DFT results

## CoNiSi₄ (R-3m), -0.75% axial strain in the [11-20] direction
optB88-vdW results
density of states at the Fermi level: 0.196 states/eV per atom

## PtNiGeSi (P2₁), (100)-plane biaxial strain: +3%, cell clamped out of plane
DFT-PBE results
density of states at the Fermi level: 0.394 states/eV per atom

## TaW (Cmmm)
r2SCAN+rVV10 results
density of states at the Fermi level: 0.720 states/eV per atom
mean Fermi velocity: 6.580 10⁵ m/s

## Pd₂AuAg (C2/m), at 10 GPa
DFT-PBE results
density of states at the Fermi level: 0.538 states/eV per atom
mean Fermi velocity: 5.604 10⁵ m/s